First-principles data

Within r²SCAN+rVV10, a surface Ti atom (bonded to H and 8 Si, and to B of the adsorbate; level with the adsorbate-free surface's top heavy atom) beside intact adsorbed BH3 on bare TiSi2 (001) substrate (C54 phase) (surface concentration Γ = 0.64 nm⁻²) (remark: the thin slab distorts; the surface is metastable, as it has a lower form; a bond of the surface opens) is found to have a length of the Ti–H bond of 2.09 Å, a length of the shortest titanium–silicon bond of 2.53 Å, a maximum bond distance r_max(Ti–Si) of 2.98 Å and a Ti–B bond length to the adsorbate of 2.75 Å.